First-principles data

According to rev-vdW-DF2//r2SCAN+rVV10, the etch step (*O)Si(CH3)3 + SF4(g) → (*O)SiF(CH3)2 + CH3(SF3)(g) (SF4 replacing CH3) on α-cristobalite SiO2(101) with 2.4 OSiMe3 and 2.4 OH per nm² (1.63 nm² cell) (remark: not checked against measurements; a better way to the gas may need less) has a desorption energy of the volatile product of 0.51 eV. At the RPBE//r2SCAN+rVV10 level, the etch step *Ru + *OH + HF(g) → *Ru-F + H2O(g) (HF turning OH into H2O; once the site has reacted with 1 HF) on Ru(0001), with a quarter layer of O in hcp hollows (2×2) (1.01 nm² cell) (remark: not checked against measurements; a better way to the gas may need less) shows a desorption energy of the volatile product of 0.75 eV. According to rev-vdW-DF2//r2SCAN+rVV10, the etch step (*Si)SiF3 + HCl(g) → *SiH + SiClF3(g) (HCl breaking the last Si-Si back bond; once the site has reacted with 2 HF) on mono-H-terminated Si(100)-(2×1) (one H bonded to each dimer atom) (1.18 nm² cell) (remark: not checked against measurements; a better way to the gas may need less; other bonds change too; the product probably lies well above its usual form) has a desorption energy of the volatile product of 0.30 eV. According to r2SCAN+rVV10, the etch step *Zn + *OH + HBr(g) → *Zn-Br + H2O(g) (HBr turning OH into H2O) on hydroxylated wurtzite ZnO(0001), with 5.6 bridging OH per nm² (1.08 nm² cell) (remark: not checked against measurements; a better way to the gas may need less; the polar slab has an unscreened field) has a desorption energy E_des of the volatile product of 1.18 eV.